{"compound": "FeGeS", "space_group": "Pmn21", "method": "r2SCAN", "volume [Å³/atom]": 14.0}
{"compound": "rhombohedral Cs8Pb7CdO12", "space_group": "R3, rhombohedral", "method": "HSE06", "volume [Å³/atom]": 27.9}
{"compound": "InGeTe2", "space_group": "P4/mmm", "method": "r2SCAN", "volume [Å³/atom]": 28.5}
{"compound": "hexagonal Sc2SeS", "space_group": "P-6m2, hexagonal", "method": "r2SCAN", "volume [Å³/atom]": 19.3}